Computed values

Within r2SCAN+rVV10, Rb2RaH4 (space group I-42d) is found to have a modulus of volume elasticity of 19 GPa, a shear modulus of elasticity of 14 GPa and a Young's modulus of 33 GPa. Within r2SCAN+rVV10, CsNaRu3As3 (space group P4mm) is found to have a modulus of volume elasticity of 37 GPa, a shear modulus of elasticity of 18 GPa and a Young's modulus of 47 GPa.